First-principles data

beta-Ga2O3 (C2/m, monoclinic), Ga monovacancy paired with Si substituting for Ga (V_Ga–Si_Ga), charge -1, spin 1/2, on the Ga site with 4 O at a mean 1.84 Å and the Ga site with 4 O at a mean 1.84 Å, about Cs symmetry, nucleus: Ga with 4 O at 1.84 Å, 4.24 Å from the atom with the most spin by DFT-HSE06 (remark: this charge is never the stable one; the isotropic part lacks core polarization) -> ⁶⁹Ga isotropic hyperfine coupling 5.86 MHz, anisotropic part (A∥ − a_iso)/2 of the ⁶⁹Ga hyperfine interaction 3.22 MHz
InGaZnO4 (P2/m), Mg on Zn's site next to interstitial O, Ga and Zn ordered in rows, charge +1, spin 1/2, about Cs symmetry, nucleus: Ga with 5 O at 1.87 to 2.14 Å, 4.49 Å from the atom with the most spin, mean of 2 alike by r²SCAN on HSE06 geometries (remark: the isotropic part lacks core polarization; in a test radical the isotropic part was over 25% off the all-electron value) -> ⁶⁹Ga isotropic hyperfine coupling -9.47 MHz, anisotropic part (A∥ − a_iso)/2 of the ⁶⁹Ga hyperfine interaction 0.57 MHz
wurtzite GaN (P63mc), Co on Ga's site, charge 0, spin 2, about Cs symmetry, nucleus: Ga with 4 N at 1.94 to 1.96 Å, 3.18 Å from the atom with the most spin by r²SCAN on HSE06 geometries (remark: the isotropic part lacks core polarization; in a test radical the isotropic part was over 25% off the all-electron value) -> ⁶⁹Ga isotropic hyperfine coupling 3.67 MHz, anisotropic part (A∥ − a_iso)/2 of the ⁶⁹Ga hyperfine interaction 1.49 MHz
zinc-blende GaAs (F-43m, cubic), Ga monovacancy paired with O substituting for As (V_Ga–O_As), charge 0, spin 1, about Cs symmetry, nucleus: Ga with 4 As at 2.44 to 2.47 Å, 2.44 Å from the atom with the most spin, mean of 2 alike by PBEsol on HSE06 geometries (remark: the isotropic part lacks core polarization) -> ⁶⁹Ga isotropic hyperfine coupling -10.0 MHz, anisotropic part (A∥ − a_iso)/2 of the ⁶⁹Ga hyperfine interaction 1.41 MHz
zinc-blende GaP, P monovacancy paired with a Ga monovacancy (V_P–V_Ga), charge -1, spin 1/2, about Cs symmetry, nucleus: Ga with 3 P at 2.31 to 2.32 Å, 4.21 Å from the atom with the most spin by DFT-HSE06 (remark: this charge is never the stable one; the isotropic part lacks core polarization) -> ⁶⁹Ga isotropic hyperfine coupling 57.7 MHz, anisotropic part (A∥ − a_iso)/2 of the ⁶⁹Ga hyperfine interaction 25.5 MHz
rutile SnO2 (P42/mnm), Ga on Sn's site, charge +1, spin 1, about C2v symmetry, nucleus: Ga with 6 O at 1.90 to 2.21 Å, part of the defect, 2.21 Å from the atom with the most spin by DD-PBE0 on HSE06 geometries (remark: the isotropic part lacks core polarization) -> ⁶⁹Ga isotropic hyperfine coupling -27.0 MHz, anisotropic part (A∥ − a_iso)/2 of the ⁶⁹Ga hyperfine interaction 0.63 MHz